DFT results

| Compound | Symmetry | System | Functional | Substitution energy [eV] |
|---|---|---|---|---|
| GeSi₁₂C₃ | Cm, #8 | B_C (site 1 of 3), 1 in 6 | r2SCAN | -0.89 |